Simulation summary

compound; method; remark; result
I41/a NbO2(100) grown on P63/mmc Al5C3N(0001); r2SCAN+rVV10; -; "ideal work of separation (W_sep) 0.94 J m⁻²; minimum interfacial distance 1.88 angstrom; interface dipole -0.18 eV"
Im-3m Cr(100) grown on Fm-3m GeTe(100); r2SCAN+rVV10; this method failed a lab check: work of separation; ideal work of separation (W_sep) 1.99 J m⁻²
Pm-3m BaSnO3(100) grown on P63/mmc InSe(0001); r2SCAN+rVV10; -; "ideal work of separation (W_sep) 0.36 J m⁻²; minimum interfacial distance 3.09 angstrom; interface dipole 0.39 eV"
Pmmn Ag3Sn(001) grown on Pm-3m TiTc(100); r2SCAN+rVV10; -; "ideal work of separation (W_sep) 3.44 J m⁻²; minimum interfacial distance 2.77 angstrom; interfacial contact potential 0.13 eV"
Pm-3m TaIr3(110) grown on P42/mnm Ti2N(111); r2SCAN+rVV10; -; "ideal work of separation (W_sep) 5.71 J m⁻²; minimum interfacial distance 2.13 angstrom; interfacial contact potential 0.19 eV"
P42/mnm TaO2(100) on P-3m1 SrMg2Bi2(0001); r2SCAN+rVV10; this method failed a lab check: work of separation; ideal work of separation (W_sep) 0.98 J m⁻²
Cmcm TiSi2(010) grown on P-4m2 AlGaAs2(001) [zincblende (100)]; r2SCAN+rVV10; this method failed a lab check: work of separation; ideal work of separation (W_sep) 1.85 J m⁻²
interface between Rh(111) and ZnTiO3(0001); r2SCAN+rVV10; this method failed a lab check: a work of adhesion's change between two substrates; "separation work 1.32 J m⁻²; Wad (capped at 2γ_metal) 1.32 J m⁻²; contact angle θ 120 °"
Fm-3m TbAs(100) grown on Fm-3m ZrN(100); r2SCAN+rVV10; -; "ideal work of separation (W_sep) 1.19 J m⁻²; minimum interfacial distance 2.84 angstrom; interfacial contact potential 1.81 eV"
Cm AlGa3N4(010) [wurtzite (11-20)] grown on P-4m2 AlInP2(100) [zincblende (110)]; r2SCAN+rVV10; -; "ideal work of separation (W_sep) 1.55 J m⁻²; minimum interfacial distance 1.79 angstrom; interface dipole -0.71 eV"
P21/c As2Se3(010) grown on P-4m2 InGaAs2(100) [zincblende (110)]; r2SCAN+rVV10; -; "ideal work of separation (W_sep) 0.43 J m⁻²; minimum interfacial distance 2.97 angstrom; interface dipole -0.28 eV"
Fm-3m TaC(100) on P21/m ZrSe3(001); r2SCAN+rVV10; this method failed a lab check: work of separation; ideal work of separation (W_sep) 0.90 J m⁻²
interface between Fe(110) and Ni2B(112); r2SCAN+rVV10; -; "separation work 4.24 J m⁻²; Wad (capped at 2γ_metal) 4.24 J m⁻²; contact angle θ 60 °; interfacial distance 0.75 angstrom"
R-3 CaPtF6(01-12) grown on Pna21 MgGeN2(010); r2SCAN+rVV10; -; "ideal work of separation (W_sep) 1.06 J m⁻²; minimum interfacial distance 2.08 angstrom; interface dipole 0.83 eV"
R-3m PtCoO2(01-12) grown on I-42d ZnSiAs2(101); r2SCAN+rVV10; this method failed a lab check: work of separation; ideal work of separation (W_sep) 1.30 J m⁻²
4H SiC(11-20) on Fm-3m KF(100); r2SCAN+rVV10; -; "ideal work of separation (W_sep) 1.01 J m⁻²; minimum interfacial distance 1.73 angstrom; interface dipole 4.81 eV"
P6/mmm LaCu2(10-11) grown on Pmc21 AlInN2(010) [wurtzite (10-10)]; r2SCAN+rVV10; this method failed a lab check: work of separation; ideal work of separation (W_sep) 2.84 J m⁻²
Ccce AuSn4(010) grown on Pm-3m BaSnO3(100); r2SCAN+rVV10; this method failed a lab check: work of separation; ideal work of separation (W_sep) 0.88 J m⁻²
interface between Sb(0001) and Ta2Si(101); r2SCAN+rVV10; -; "separation work 2.00 J m⁻²; Wad (capped at 2γ_metal) 0.60 J m⁻²; contact angle θ 0 °; interfacial distance 1.56 angstrom"
Pa-3 PdAs2(110) on Fm-3m ZrO2(110); r2SCAN+rVV10; this method failed a lab check: work of separation; ideal work of separation (W_sep) 0.84 J m⁻²
P-3m1 PtSe2(0001) grown on P63/mmc Ti2AlN(0001); r2SCAN+rVV10; -; "ideal work of separation (W_sep) 2.92 J m⁻²; minimum interfacial distance 2.37 angstrom; interfacial contact potential 0.08 eV"
Fm-3m TaC(100) grown on P63mc Al4SiC4(10-10); r2SCAN+rVV10; this method failed a lab check: work of separation; ideal work of separation (W_sep) 1.99 J m⁻²
Fd-3m TiW(110) [bcc (110)] on P212121 Rb2S5(001); r2SCAN+rVV10; this method failed a lab check: work of separation; ideal work of separation (W_sep) 3.95 J m⁻²
I-42d ZnGeP2(110) on F-43m AlP(110); r2SCAN+rVV10; -; "ideal work of adhesion 2.12 J m⁻²; minimum distance across the interface 2.34 angstrom; interface dipole 0.18 eV"